Task: estimate the rev-vdW-DF2 result for Al(C2H5)3Cl on Al/Ir-terminated IrAl(110) (remark: a bond is so stretched that an adsorbate may be little more than its pieces; some starts fell apart, so it may be short-lived).
Answer: largest C-C bond length inside the adsorbate 1.54 Å, maximum Al–C bond distance in the adsorbate 2.50 Å and Al-Cl bond length of the adsorbed species 2.30 Å

Task: estimate the rev-vdW-DF2 result for Ni(CH2CHCH) adsorbed on Al/Ni-terminated NiAl(110) precovered with 6.4 Al(CH3) per nm² (0.94 nm² cell) (remark: the layer rearranges into a higher form than its reference, and a lower one may exist; an adsorbed state may be short-lived).
Answer: largest C-C bond length inside the adsorbate 1.45 Å

Task: estimate the rev-vdW-DF2 result for Al(N(CH3)2)Cp adsorbed on Al-terminated γ-TiAl(110).
Answer: largest C-C bond length inside the adsorbate 1.46 Å

Q: What does rev-vdW-DF2 give for AlH2(acac) on Al3Sc(111) terminated by both Al and Sc (acac: acetylacetonate)?
A: The largest C-C bond length inside the adsorbate is 1.51 Å, the maximum Al–O bond distance in the adsorbate is 1.84 Å, the maximum C–O bond distance in the adsorbate is 1.46 Å and the maximum Al–H bond distance in the adsorbate is 1.63 Å.

Q: What does rev-vdW-DF2 give for Co(CH3CH(CH3)NC(CH2)NCH(CH3)CH3) adspecies on the Si-terminated (111) surface of CoSi2?
A: The largest C-C bond length inside the adsorbate is 1.53 Å, the maximum Co–N bond distance in the adsorbate is 2.07 Å and the maximum C–N bond distance in the adsorbate is 1.50 Å.

Task: estimate the rev-vdW-DF2 result for Ru(Me-amd)2(CO)2 adsorbed on Ru(10-15) precovered with 5.9 CO per nm² (1.69 nm² cell, Me-amd: N,N'-dimethylacetamidinate).
Answer: largest C-C bond length inside the adsorbate 1.51 Å, maximum Ru–C bond distance in the adsorbate 1.96 Å and maximum C–O bond distance in the adsorbate 1.23 Å

Q: What does rev-vdW-DF2 give for cyclic CH2CH2CH2CH2CHCH adsorbed on the Si-terminated TiSi(210) surface (lattice parameters b < c < a)?
A: The largest C-C bond length inside the adsorbate is 1.53 Å.

Task: estimate the rev-vdW-DF2 result for BHN(C(CH3)(NCH(CH3)2))(CH(CH3)2) on Cu(111).
Answer: largest C-C bond length inside the adsorbate 1.53 Å

Task: estimate the rev-vdW-DF2 result for cyclo-CH2CH2CH2CH2CH2 adsorbed on Mo(111).
Answer: largest C-C bond length inside the adsorbate 1.55 Å

Task: estimate the rev-vdW-DF2 result for cyclo[CH(SiH3)CHCHCHCH]* on Si-terminated RhSi(011) (MnP structure, b < a < c) (remark: a pose with a barely broken bond is lower; some starts fell apart, so it may be short-lived).
Answer: largest C-C bond length inside the adsorbate 1.56 Å

Task: estimate the rev-vdW-DF2 result for the cyclic fragment cyclo[CH(SiH2)CHCHCHCH] on Ni-terminated δ-Ni2Si(100), indexed with b < a < c.
Answer: largest C-C bond length inside the adsorbate 1.52 Å

Task: estimate the rev-vdW-DF2 result for Al(acac)Cl2* on Al/Co-terminated CoAl(110) (acac: acetylacetonate).
Answer: largest C-C bond length inside the adsorbate 1.51 Å, C-O bond length of the adsorbed species 1.41 Å, Al-O bond length of the adsorbed species 1.86 Å and maximum Al–Cl bond distance in the adsorbate 2.32 Å